Computed values

CdZn3SeTe3 (R3m) by DFT-PBEsol => harmonic mean of the directional hole effective masses 0.178 m₀, G$_{Hill}$ 21.65 GPa, Young's modulus E in the Hill approximation 56.86 GPa, second-order elastic constant C$_{11}$ 84.95 GPa, second-order elastic constant C$_{12}$ 35.95 GPa
AlGa2PAs2 (I-4m2) by DFT-HSE06 => calculated lowest direct bandgap 2.208 eV